Computed values

[r²SCAN] CsO6TaTe (space group No. 149): tellurium 5p occupation number per atom = 1.2, occupied Te 5p band centre relative to the VBM = -4.98 eV, oxygen 2p occupation number per atom = 4.9, occupied O 2p band centre relative to the VBM = -1.96 eV
[r²SCAN] CaRuGe (space group P4/nmm): K0 = 71 GPa